formula; case; theory; remark; binding energy per atom against isolated adatoms (positive if bound) [eV]
Ta_2 on Si(100)-(2×1) fully terminated by H at one H per dimer atom; minimum-energy geometry found, adsorbate–surface reaction allowed; PBEsol; "the same calculation in r2SCAN+rVV10 missed its lab check; an atom lies within the surface; includes the cost of raising sunken adatoms to the surface; it reacts with the surface, and a lower structure may well be missing"; 0.44